First-principles data

* GdClF2 (#63): DFT (r2SCAN) ΔEf -3.81 eV/atom